DFT results

tetragonal BaLa2PdO5 (P4/mbm, tetragonal), Cl-on-O substitution (6-fold site), 1 in 20 by PBEsol => computed energy gap between occupied and unoccupied states 0.454 eV
triclinic Y11ScPd2Ni2 (P1, triclinic), middle pair by HSE06 => computed energy gap between occupied and unoccupied states 0.000 eV
monoclinic Sn2Ge3SSe4 (Cm, monoclinic), neutral Ge vacancy (site 2 of 3), 30-atom cell by HSE06 => computed energy gap between occupied and unoccupied states 0.000 eV
monoclinic SnSi2 (P2/m, monoclinic), neutral Si vacancy (site 4 of 4), 24-atom cell by LDA => computed energy gap between occupied and unoccupied states 0.000 eV
trigonal Cd3Hg3S4Se2 (P3m1, trigonal), As-on-Se substitution (next to 4 Cd), 1 in 6 by PBEsol (remark: doubtful: the moment doesn't fit the electron count, so bands are partly filled on this k-mesh) => computed energy gap between occupied and unoccupied states 0.000 eV
Cd3Hg5Te8 (Cm), Bi substituting for Te (site 6 of 8), 1 in 16 by HSE06 => computed energy gap between occupied and unoccupied states 0.000 eV
In6PAs2Sb3 (P3m1), N substituting for P, 1 in 4 by vdW-DF => computed energy gap between occupied and unoccupied states 0.000 eV
triclinic CdHg5SeTe5 (P1, triclinic), Cl-on-Te substitution (site 1 of 5), 1 in 10 by PBEsol => computed energy gap between occupied and unoccupied states 0.000 eV
trigonal Cd2Zn2SSe3 (P3m1, trigonal), As-on-Se substitution (next to 4 Zn), 1 in 12 by DD-r2SCANH => computed energy gap between occupied and unoccupied states 0.000 eV
stillwellite-type PbBPO5, neutral native P interstitial, 24-atom cell by optB86b-vdW => computed energy gap between occupied and unoccupied states 0.809 eV
monoclinic Cs2Ge3Te5 (C2/m, monoclinic) by MS1 => computed energy gap between occupied and unoccupied states 0.023 eV
rhombohedral Mn3Sn2S2 (R-3m, rhombohedral), neutral Mn vacancy, 28-atom cell by HSE06 (remark: doubtful: the moment doesn't fit the electron count, so bands are partly filled on this k-mesh) => computed energy gap between occupied and unoccupied states 0.000 eV, total magnetization of the cell 34 μB, maximum atom-resolved spin moment 3.364 μB
rhombohedral Sr2TlInI6 (R3, rhombohedral), neutral Sr vacancy (site 1 of 2), 30-atom cell by r2SCAN => computed energy gap between occupied and unoccupied states 1.405 eV
ST12 Ge, substitutional Pd impurity (site 1 of 2), 1 in 48 by HSE06 => computed energy gap between occupied and unoccupied states 0.170 eV
monoclinic SrCa5S6 (C2/m, monoclinic), As-on-S substitution (site 2 of 2), 1 in 24 by DD-r2SCANH => computed energy gap between occupied and unoccupied states 1.972 eV, total magnetization of the cell 1 μB, maximum atom-resolved spin moment 0.577 μB
monoclinic In2Al5P3Sb4 (Cm, monoclinic), neutral Sb vacancy (site 2 of 4), 42-atom cell by r2SCAN+D4 => computed energy gap between occupied and unoccupied states 0.000 eV
LiO2 (P21/c), F substituting for O (4-fold site), 1 in 32 by HSE06 (remark: doubtful) => computed energy gap between occupied and unoccupied states 1.059 eV, total magnetization of the cell 1 μB
hexagonal ZnTe (P6422, hexagonal), Ta-on-Zn substitution, 1 in 12 by LDA (remark: doubtful: the moment doesn't fit the electron count, so bands are partly filled on this k-mesh) => computed energy gap between occupied and unoccupied states 0.000 eV
trigonal Cd2OS (P3m1, trigonal), neutral Cd vacancy (next to 1 O), 36-atom cell by HSE06 => computed energy gap between occupied and unoccupied states 0.199 eV, maximum atom-resolved spin moment 0.341 μB
triclinic Cu2ZrSTe2 (P-1, triclinic), neutral Zr on the Cu site (next to 1 Cu, 2 S, 2 Te and 2 Zr), 24-atom cell by LDA => computed energy gap between occupied and unoccupied states 0.000 eV
cubic CuSnSb (F-43m, cubic), Cd-on-Cu substitution, 1 in 8 by r2SCAN => computed energy gap between occupied and unoccupied states 0.000 eV
trigonal InGa5PSb5 (P3m1, trigonal), neutral Ga vacancy (site 5 of 5), 36-atom cell by optPBE-vdW => computed energy gap between occupied and unoccupied states 0.000 eV
tetragonal Na6S2O9 (I4/mmm, tetragonal), neutral S vacancy, 34-atom cell by PBEsol => computed energy gap between occupied and unoccupied states 0.840 eV
orthorhombic K2BC3N3 (Fdd2, orthorhombic), As-on-N substitution (4-fold site), 1 in 12 by r2SCAN+D4 => computed energy gap between occupied and unoccupied states 1.649 eV
trigonal Se (P3121, trigonal), substitutional Bi impurity, 1 in 27 by rev-vdW-DF2 => computed energy gap between occupied and unoccupied states 0.000 eV
Ag2CdSnSSe3 (Cm) by LDA => computed energy gap between occupied and unoccupied states 0.029 eV
cubic Ti6Al2O (Fm-3m, cubic), neutral O vacancy, 36-atom cell by r2SCAN => computed energy gap between occupied and unoccupied states 0.000 eV
monoclinic Y4Ge7 (P21, monoclinic), neutral Ge vacancy (site 3 of 4), 44-atom cell by SOGGA => computed energy gap between occupied and unoccupied states 0.000 eV
monoclinic Zn3Mo2O9 (P21/m, monoclinic), Pb-on-Mo substitution (site 2 of 2), 1 in 4 by HSE06 => computed energy gap between occupied and unoccupied states 0.738 eV, total magnetization of the cell 2 μB, maximum atom-resolved spin moment 0.864 μB
monoclinic In4Ga4PSb7 (Pm, monoclinic), neutral P on the Sb site (site 4 of 7), 32-atom cell by PBEsol => computed energy gap between occupied and unoccupied states 0.000 eV
Y4ZnSe3 (Pm-3m), neutral Se interstitial, 32-atom cell by mBJ => computed energy gap between occupied and unoccupied states 0.000 eV
trigonal Sc5AlN6 (P-3m1, trigonal), Hf-on-Sc substitution (site 3 of 3), 1 in 20 by vdW-DF3-opt1 => computed energy gap between occupied and unoccupied states 0.000 eV